PBEsol run on BaCuBiSe3 [P21/m] finished: lowest zone-center optical phonon frequency (negative if imaginary) = 34.41 cm⁻¹
HSE06 run on Y2ScCu3 [P4/mmm], neutral vacancy on the yttrium sublattice (V_{Y}), 24-atom host supercell, chemical potentials taken from the elemental phases (remark: doubtful: it includes the strain energy of another functional's geometry) finished: defect formation enthalpy ΔHf = 2.3 eV
r2SCAN run on ScTi2Pt9 [P4/mmm] finished: a-axis length = 3.942 angstrom, c = 11.84 angstrom
v2-sregTM run on ScHfZr2 [P4/mmm], neutral scandium-on-hafnium antisite (Sc_{Hf}), 32-site supercell finished: N(E) within ~0.4 eV of EF = 1.414 states/eV per atom
SevenNet-l3i5 (machine-learned potential) run on LaZnIn [P63mc], magnesium-for-zinc substitution (Mg_{Zn}), 1-in-8 replacement finished: substitutional energy = 0.3 eV
r2SCAN run on CdBiSb [P1], neutral vacancy on the cadmium sublattice (V_{Cd}) (site 2 of 2), 36-atom host supercell, chemical potentials taken from the elemental phases finished: defect formation enthalpy ΔHf = 0.2 eV
WC run on PtFeO2 [R-3m], (11-20) facet, d_slab = 8.3 Å finished: N(E) within ~0.2 eV of EF = 1.015 states/eV per atom, spin polarization near EF = -7.73 %, maximum spin magnetic moment on a single atom = 3.463 μ_B
HSE06 run on Ti3SiGe5 [C2] finished: cell volume per atom = 15 Å^3/atom